Simulation summary

Formula, Symmetry, Functional, Bulk modulus B [GPa]
Sb3 Se1 Te2 Y6, C2/m, MACE-MPA-0 (machine-learned potential), 60